cubic Sc2AgHg (space group Fm-3m) | DFT-r2SCAN | computed band gap 0.00 eV